DFT results

Fe3Ni4Ga(100) (I4/mmm, No. 139), film 7.1 angstroms in thickness by DFT (PBEsol) => surface formation energy 2.47 J/m^2
LaSc5Al4 (P4/mmm, No. 123) by DFT (PBEsol) => bulk elastic modulus 64 GPa